Simulation summary

unsupported (010) thin film of polar orthorhombic HfO2 (space group Pmn21) with a thickness of 2 metal-atom layers, hkl relative to a 3.4 Å × 5.1 Å × 3.8 Å cell, unpassivated | r²SCAN+rVV10 (remark: not checked against measurements) | mean bond length in cation plane 1 from each surface, averaged over both sides: 2.038 Å